Calculated properties

r2SCAN+rVV10 predicts that the etch step (*Si)(*SiH)2SiH + CF2(g) → (*SiH)2SiH-CF2-*Si (CF2 inserting into the Si-Si back bond) on (110) surface of silicon with every outermost atom terminated by a single hydrogen atom (1.25 nm² cell) (remark: its k-points omit Γ, so the gap may be too wide) has a computed initial thin-slab band gap including surface states of 2.07 eV, a computed transition-state bandgap of the thin slab with surface states of 1.46 eV and a computed thin-slab energy gap with the products still on the surface, taking surface states into account of 2.12 eV.
r2SCAN+rVV10 gives the etch step (*O)3Si(CF3) + HF(g) + H2O(g) → (*O)2SiF(CF3) + *OH + H2O(g) (HF breaking the Si-O back bond, with H2O as the proton's relay) on (101) surface of α-cristobalite SiO2 with a single-silanol density of 4.9 nm⁻² (1.63 nm² cell) (remark: the saddle may be that of another motion) a computed transition-state bandgap of the thin slab with surface states of 6.54 eV.